Calculated properties

- AgCuAl3 [P3m1]: PET-MAD-S 1.6 (machine-learned potential) B_0 98 GPa
- Ag [Fm-3m]: PBE B_0 94 GPa [measured: bulk modulus = 103.6 GPa]